formula & symmetry & method & average volume per atom [Å^3/atom] \\
\hline
BaAu$_2$SnS$_4$ & C222$_1$ & HSEsol & 25.1 \\